Calculated properties

With r2SCAN+rVV10, we obtain for TaS2Br2 in P-1 a hole density of states mass of 4.9 m_e, an effective density of valence states at 300 K of 2.7e+20 per cm³ and a distance to the next valence band of 0.97 eV.
With r2SCAN+rVV10, we obtain for C13H10BrNO2 in No. 2 a mean Bader basin volume (C) of 10.0 Å³, a mean Bader basin volume (H) of 5.5 Å³, a mean Bader basin volume (O) of 17.3 Å³, a mean Bader basin volume (N) of 14.2 Å³ and a mean Bader basin volume (Br) of 35.2 Å³.
Calculations on La2MoO10Se2 in No. 2 with r2SCAN meta-GGA yield a volume of 15 Å³/atom.
Calculations on SnCoZr in No. 189 with r2SCAN meta-GGA yield a unscreened plasma energy of free electrons of 1.78 eV, a least unscreened plasma energy over polarisations of 0.85 eV, a lowest plasmon of 16.47 eV, a sunlight absorbed by an opaque piece of 46 %, a daylight through a 10 nm film of 16 % and a width of hyperbolic range of 0.04 eV.